Calculated properties

- TiNbCSn (P-3m1), neutral Ti-on-Nb antisite, 32-atom cell: r2SCAN+SOC electronic DOS in a window of about ±0.4 eV centered on the Fermi energy 0.484 states/eV per atom
- tetragonal TaSiGe2 (P-4m2): DFT (r2SCAN) density 6.306 g/cc, average nearest-neighbor distance 2.449 angstrom, average bond length from Si to its 4 closest atoms 2.417 angstrom, average bond length from Ta to its 4 closest atoms 2.543 angstrom
- blue gold (In2Au), substitutional rhodium impurity at the indium site, 1 in 16: MS-B86bl (remark: doubtful) electronic DOS in a window of about ±0.4 eV centered on the Fermi energy 0.405 states/eV per atom
- rhombohedral ZnZr2N (R-3m), (11-20) slab, 8.1 Å film: HISS+SOC vacuum work function 3.12 eV
- tetragonal Ga4ZnCu3Ca2 (P-4m2), neutral calcium on the gallium site (site 2 of 3), 30-atom cell, from the pure elements: DFT (PBEsol) ΔE_f 1.28 eV
- rhombohedral RbCsI2Cl12 (R-3m): hybrid DFT (HSE06) formation energy from the elements -0.61 eV atom⁻¹
- L12 InNi3, substitutional iron impurity at the indium site, 1 in 8: hybrid DFT (HSE06) electronic DOS in a window of about ±0.4 eV centered on the Fermi energy 0.296 states/eV per atom, spin polarization near the Fermi level -10.88 %, total magnetic moment per cell 15.8 μ_B, largest single-site spin moment (m_max) 3.523 μ_B
- orthorhombic Ga4PAsSb2 (Amm2), neutral phosphorus self-interstitial, 32-atom cell: HSEsol (remark: doubtful: a hybrid seldom loses a moment, so this one has probably kept a false state from its start) calculated width of the largest electronic gap close to E_F 0.523 eV, calculated HOMO-LUMO gap 0.000 eV, total magnetic moment per cell 0.000 μ_B, largest single-site spin moment (m_max) 0.001 μ_B
- orthorhombic WHfSi (Pnma), neutral tungsten vacancy defect, 24-atom cell: DFT (r2SCAN) electronic DOS in a window of about ±0.4 eV centered on the Fermi energy 0.348 states/eV per atom
- monoclinic InAlZn2N2O2 (Pc): mBEEF (remark: doubtful: it includes the strain energy of another functional's geometry) formation energy from the elements -1.19 eV atom⁻¹
- rhombohedral Zr3Si3N8 (R3), substitutional carbon impurity at the nitrogen site (next to 3 Zr), 1 in 16: B3LYP calculated HOMO-LUMO gap 1.798 eV, total magnetic moment per cell 1 μ_B, largest single-site spin moment (m_max) 0.279 μ_B
- cubic Co2NbMg (Fm-3m), (110) slab, 6.3 Å film: hybrid DFT (HSE06) (remark: doubtful: it includes the strain energy of another functional's geometry) specific surface energy 1.80 J/m2
- tetragonal Al2ZnPtY (I4mm): PET-MAD-S 1.6 (machine-learned potential) (remark: without LO-TO splitting) highest Γ-point phonon frequency 335 cm-1
- rhombohedral MnSrF6 (R-3m), substitutional sulfur impurity at the fluorine site, 1 in 24: hybrid DFT (HSE06) (remark: doubtful: the run may have ended in a false, metastable or unconverged electronic or spin state) substitutional energy 5.12 eV
- tetragonal TiAg2MgS4 (I-4): HISS calculated width of the largest electronic gap close to E_F 2.905 eV, calculated HOMO-LUMO gap 2.905 eV
- triclinic AlAg2AsS4 (P1), substitutional germanium impurity at the arsenic site, 1 in 4: DFT (PBEsol) lattice constant a 5.142 angstrom, lattice constant b 5.905 angstrom, c lattice constant 6.461 angstrom, average of the 4 shortest interatomic distances from the doping site 2.403 angstrom, change in average atomic volume 0.737 %
- cubic InZr3B (Pm-3m), substitutional carbon impurity at the boron site, 12.5% C: DFT (r2SCAN) lattice constant a 4.646 angstrom, average of the 6 shortest interatomic distances from the doping site 2.295 angstrom, change in average atomic volume -0.734 %
- triclinic PtTeSe4 (P-1), atomically thin sheet, 3 layers: HSEsol calculated lowest direct bandgap 0.791 eV
- orthorhombic GaIn3TeSe3 (Pmn21), neutral gallium on the selenium site (site 3 of 3), 32-atom cell, from the pure elements: PET-OMat-S+D3(BJ) (machine-learned potential) ΔE_f 2.78 eV
- Hf4C2AsS (P-6m2), (11-20) surface, 8.4 Å film: BEEF-vdW calculated band gap 0.00 eV
- cubic Re3UO12 (Im-3m): hybrid DFT (HSE06) (remark: doubtful: it includes the strain energy of another functional's geometry) energy of mixing ΔE_mix (reference states: UO3 and ReO3, both in space group Pm-3m) 146.8 meV per atom
- Fe2Sn13 (P-1): hybrid DFT (HSE06) calculated band gap 0.00 eV
- tetragonal Sn4AuPd (P4/mmm), substitutional cadmium impurity at the tin site, 25% Cd: DFT (PBEsol) electronic DOS in a window of about ±0.4 eV centered on the Fermi energy 0.366 states/eV per atom
- BeHg2Te3 (P3m1), As substituting for Te (site 4 of 6), 1 in 24: hybrid DFT (HSE06) calculated width of the largest electronic gap close to E_F 0.515 eV, calculated HOMO-LUMO gap 0.000 eV
- orthorhombic TiHf2N2O3 (Amm2), neutral hafnium vacancy defect (site 1 of 3), 48-atom cell, from the pure elements: MACE-MPA-0 (machine-learned potential) ΔE_f 8.33 eV
- monoclinic GaLaSe2 (Pm): DFT (PBEsol) formation energy from the elements -1.42 eV atom⁻¹
- rhombohedral AlSc2YN4 (R-3m), neutral aluminum on the scandium site, 32-atom cell: SCAN calculated width of the largest electronic gap close to E_F 0.702 eV, calculated HOMO-LUMO gap 0.702 eV
- orthorhombic Mo2TiZrW4S16 (Amm2): rev-vdW-DF2 formation energy from the elements -1.05 eV atom⁻¹
- orthorhombic Sr8S2Te5Se (Immm): rMS-RPBEl (remark: doubtful: it includes the strain energy of another functional's geometry) energy of mixing ΔE_mix (reference states: Sr4SSe3 and Sr4STe3, both in space group Cmmm) 20.09 meV per atom
- orthorhombic Zn6Cu5Pd (Cmmm): DFT (PBEsol) (remark: without LO-TO splitting) highest Γ-point phonon frequency 225 cm-1
- trigonal Zn2SnGeW2O12 (P-3): DFT (PBEsol) density 7.626 g/cc, average nearest-neighbor distance 1.933 angstrom, lattice constant a 5.006 angstrom, c lattice constant 8.848 angstrom, average bond length from Sn to its 6 closest atoms 2.077 angstrom, average bond length from Ge to its 6 closest atoms 1.910 angstrom
- trigonal Al3ZnSc3Ge2 (P31m), neutral scandium self-interstitial, 27-atom cell: hybrid DFT (HSE06) electronic DOS in a window of about ±0.4 eV centered on the Fermi energy 0.403 states/eV per atom